We ran DFT (r2SCAN) on ordered Cd0.5Hg0.5Se [P-4m2] (+1% biaxial strain in the (001) plane) and found that its cell volume per atom is 29 Å³ per atom.
When Nb9Os4Fe2 [Cmm2] is calculated with DFT (PBE), the cell volume per atom is 16 Å³ per atom.